crystal	symmetry	system	method	remark	ω_max(Γ) [cm⁻¹]
ZrMnCoGe	F-43m	-1.5% biaxial strain in the (001) plane	PBEsol	without LO-TO splitting	259
LiVCoAl	F-43m	-	HSE06	without LO-TO splitting	547
AuCs2As	Cmcm	-0.75% biaxial strain in the (001) plane	r2SCAN	without LO-TO splitting	200
AlTiIrW	F-43m	on the lattice of NbIrTiAl	HISS	without LO-TO splitting	314